| Compound | Space group | Method | Remark | Average DOS within approximately ±0.2 eV of the Fermi level [states/eV per atom] |
|---|---|---|---|---|
| Ca2BiNbO6 | P4/mmm | PBEsol | doubtful | 0.138 |